Computed values

crystal, space group, case, functional, remark, result
non-crystalline SiO₂ with 4.1 surface OH per nm², -, "reaction O-H* + (O)2SiCl2* → (O)3SiCl* + HCl (later ligand exchange; following O-H* + SiCl4 → O-SiCl3* + HCl and then O-H* + O-SiCl3* → (O)2SiCl2* + HCl; the grafted Si is bonded to two O of the surface), slab model with a 1.45 nm² lateral cell", RPBE//r2SCAN+rVV10, r2SCAN+rVV10 missed its lab check on barriers; a higher saddle may lie on the way; may be largely strain; one patch of a glass that a learned potential made, activation energy 2.22 eV; reverse activation energy from the adsorbed products 1.18 eV
"native oxide of Co metal (wurtzite CoO(0001) model, 5.7 bridging OH groups per nm²)", -, "reaction Ru(dmbd)(CO)3 → C9H9O3Ru* + H* (by C-H scission; Ru(dmbd)(CO)3 = tricarbonyl(2,3-dimethylbutadiene)ruthenium), 1.40 nm² slab cell, gas phase at 10 Pa", transition-state theory on r2SCAN+rVV10, this method missed its lab check on sticking probabilities; a lower path may exist; with estimated vibrations, log10(ν / s⁻¹) of the reaction out of the adsorbed state at 250 °C 11.8; log10 of the forward rate constant from the adsorbed state (s⁻¹) at 250 °C 2.5
"MgO:Be (rock salt, 5 Be_Mg in 16 f.u.)", -, "single quasirandom supercell, lattice fixed at its zero-stress parameters, P1 symmetry, a ≤ b ≤ c in pseudocubic notation, single-domain state at 0 K", PBEsol, "not checked against measurements; r2SCAN+rVV10 misses the rise in permittivity seen in real (Be,Mg)O films", "effective dielectric constant along the a axis over a ±1 MV/cm field range 12.7; field-induced polarization along a at 1 MV/cm (stiffer sense) 1.00 μC/cm²; volumetric energy density on charging to 1 MV cm⁻¹ in the dielectrically stiffer sense along a 0.50 J/cm³; induced polarization along the a axis at 1 MV/cm for the softer field polarity 1.07 μC/cm²; stored energy density ∫E dP from 0 to 1 MV/cm along a, in the softer sense 0.54 J/cm³"
"dissociative (e,2e) ionization of gas-phase Ga(NH₃) to NH₃⁺ and neutral Ga", -, -, B2GP-PLYP-D3(BJ)//ωB97X-D3(BJ), not checked against measurements, thermodynamic energy threshold E_thr at 0 K 10.41 eV
ligand redistribution AlCl₃(g) + Si₂H₆(g) → AlHCl₂(g) + SiH₃SiH₂Cl(g), -, -, transition-state theory with Eckart tunneling on CCSD(T)//ωB97X-D3(BJ), not checked against measurements, log10 of the high-pressure-limit rate constant (cm³ molecule⁻¹ s⁻¹) at 100 °C -24.4; log10 of the high-pressure-limit rate constant (cm³ molecule⁻¹ s⁻¹) at 200 °C -22.2; log10 of the high-pressure-limit rate constant (cm³ molecule⁻¹ s⁻¹) at 300 °C -20.8; log10 of the high-pressure-limit rate constant (cm³ molecule⁻¹ s⁻¹) at 400 °C -19.8
"C DB backed by three Si atoms near the interface of SiO₂ with the polar faces of 4H-SiC, interface model 4", -, "0.8 Å into the 4H-SiC from interface 2, the C face, (000-1), of 4H-SiC against SiO2, total charge 0, reaction: C• + H2 → C-H + H", HSE06, one path at one site in one model; the reactants have a lower arrangement; the products have a lower arrangement; this method missed its lab check, "reaction energy, ΔE -0.37 eV"
cubic gold (Au), Fm3̄m, "unsupported 3.06-nm-thick nanosheet with (110) faces, made, number of atomic layers: 21, T: 300 K, transport axis: [001]", PBEsol on rescaled r2SCAN geometries, not checked against measurements, "width-normalized ballistic conductance 30.7 G₀/nm; ballistic conductance per unit cross-sectional area 0.784 ×10¹⁵ S/m²; bulk-normalized ballistic conductance per area 0.888; relative conductivity σ/σ_bulk (constant-τ approximation, same τ for both) 0.778"
second transition state in the aqueous cleavage of the Si-O bond of Si(OH)2-O in the ring Si(OH)2O(SiH2O)2 (a cluster model of strained SiO2) by HF with H3O⁺, -, "3 further explicit waters, etchant at 1 mol/L, its parts already together, associative path; at this point: H transfer", ωB97M-V/SMD//B3LYP-D4, -, Wiberg bond order between the central Si and the leaving O 0.41; IAO partial charge of the central Si 1.92 e; IAO-derived partial atomic charge on the O being displaced -0.91 e
Ru(CH3C(O)CHC(CH2)O)(acac) adsorbed on Ru(0001), -, acac: acetylacetonate, rev-vdW-DF2, -, shortest adsorbate-surface Ru-Ru bond length 2.49 Å; closest C(ads)–Ru(surf) contact 2.20 Å; closest O(ads)–Ru(surf) contact 2.14 Å; longest intra-adsorbate C-C bond length 1.52 Å; maximum Ru–O bond distance in the adsorbate 2.06 Å; maximum C–O bond distance in the adsorbate 1.39 Å
wurtzite cadmium monosulfide, P6₃mc, interstitial zinc (Znᵢ), DD-RSH-CAM, a lower state may be missing; a charge may not be stable; this method missed its lab check, transition level ε(2+/+) measured from the VBM 2.29 eV; transition level ε(2+/+) measured down from the CBM 0.52 eV; transition level ε(+/0) measured from the VBM 2.51 eV; transition level ε(+/0) measured down from the CBM 0.30 eV
cubic copper (Cu), Fm3̄m, cobalt on the copper sublattice at the γus configuration for (111) slip by 1/6[112̄], r2SCAN, -, "cobalt Bader net charge at the nearest site to the fault plane 0.19 e; d_min(Co–X) at the site nearest the fault plane, X = any neighboring atom 2.479 Å; Bader charge on Co in the bulk-like region far from the fault 0.19 e; shortest interatomic distance to Co at a site far from the fault 2.53 Å; ΔV_rel at a site remote from the fault plane 0.5 Å³"
diamond cubic elemental silicon, -, "chlorine-antimony pair (Clᵢ–Sb_Si), total magnetic moment 1 μB for q = +1 and 0 μB for q = 0, metastable configuration at q = +1", HSE06, "it has rearranged away from the named sites; one charge is never the lowest (negative U); the pair isn't bound at some charges; such barriers missed their lab check, and real ones can be far lower", Marcus activation energy for electron capture by the defect in charge state +1 0.48 eV; hole capture barrier from Marcus theory (initial charge state 0) 0.14 eV